DFT results

CdSb [Pbca], (010) surface, 12.2 Å film by r2SCAN -> theoretical minimum direct band gap 0.927 eV